Calculated properties

We ran r²SCAN+rVV10 on a (0001) slab in vacuum with 4 cation layers cleaved from bulk wurtzite AlN (space group P6_3mc) (2×2 supercell, 3 OH⁻ adsorbed on the positive surface and as many H⁺ on the negative surface per 33 Å² cell) (remark: the same calculation in HSE06 missed its lab check; sensitive to the arrangement of H; the k-mesh can miss a band edge) and found that its bulk-based ionization potential (IP) of the positive polar face is 5.74 eV and its ionization energy from the bulk VBM at the negative polar surface is 4.50 eV.